First-principles data

According to r2SCAN with semicore states, an O atom (bonded to 2 In, 1 Ga and 1 Zn at 1.87 to 2.59 Å) in amorphous 2:1:1 indium-gallium-zinc oxide (quenched sample no. 7, free of defects) (remark: such values missed their lab check; a learned potential made the glass) has a C_Q(¹⁷O) of -2.85 MHz.

At the a collision-limit estimate on ωB97M(2)//PBE0-D3(BJ) with Lindemann falloff level, the gas-phase reaction Pt(CH3)3Cp → Pt(CH3)3 + Cp (remark: not checked against measurements; far from the other functionals) shows a log10 of the upper limit to the rate constant in s⁻¹ at 300 °C in 100 Pa of N$_2$ of -10.7.